We ran PBEsol (partly with r2SCAN force constants) + T-matrix and Boltzmann transport on the Zn_{i} defect in β-Si3N4 (+2 charge state, 1 × 10²⁰ defects per cm³, excluding scattering by free carriers, isotropic average) (remark: the same calculation in r2SCAN missed its lab check on dopants that give free carriers; the defect's scattering is probably a little low; this method makes the pure crystal's conductivity far too high; rough, as an atom is too loosely held to be harmonic) and found that its additional thermal resistivity at 300 K is 3.4 m K/kW.